Computed values

formula	space group	theory	shear modulus μ [GPa]	elastic modulus [GPa]
Ta2VO3(AsO4)3	Cc	r²SCAN+D4	47	115
Co3Si4O10(OH)2	#2	r²SCAN+U+rVV10	27	71
thoreaulite (SnTa2O6)	-	r²SCAN+rVV10	73	185
Ac2MgSiN4	#11	r²SCAN+rVV10	68	175
CrPdP	#189	DFT-PBEsol	57	153
Sc4NiSb4	P-43m	DFT-r2SCAN	40	102
Rb4Sc15S21	#8	DFT-r2SCAN	24	62
NdAuIn	P-62m	DFT-r2SCAN	31	82